Computed values

In3Ga2Al2P7 in I-4m2
functional: HSE06 hybrid DFT
min. optical phonon freq. at Γ (imag. as negative): 51.87 cm⁻¹

Zr₂TaNbGe₂ in No. 71
functional: SCAN+rVV10
average volume per atom: 18.3 Å3/atom

KLaAg₂I₆ in No. 146
functional: GW (G0W0 from r²SCAN)
calculated band gap: 3.76 eV

MgLaPt₂Al₂ in No. 164
functional: MACE-MPA-0 (machine-learned potential)
E_form: -0.97 eV atom⁻¹

ScInSb₂Se₆ in No. 160
functional: r²SCAN+rVV10
min. optical phonon freq. at Γ (imag. as negative): 14.42 cm⁻¹

scheelite-type LuVO4 in I41/a, -0.5% biaxial strain in the (110) plane
functional: HSE06 hybrid DFT
calculated band gap: 4.15 eV
experimental value: unstrained LuVO4 (I41/amd): band gap = 3.8 eV (single crystal)

MoAg2 in R-3m
functional: r2SCAN meta-GGA
density ρ: 10.44 g/cm³
mean distance to the closest neighbouring atom: 2.784 angstrom
a-axis length: 2.784 angstrom
c: 22.15 angstrom
average Ag-site bond length (12 nearest neighbors): 2.863 angstrom

ZrTa₂Mo₆ in No. 162
functional: r2SCAN meta-GGA
remark: doubtful: the average over energy may be far from the value at the Fermi level itself, and can even change the other way
electronic density of states near the Fermi level (within about 0.2 eV): 0.619 states/eV per atom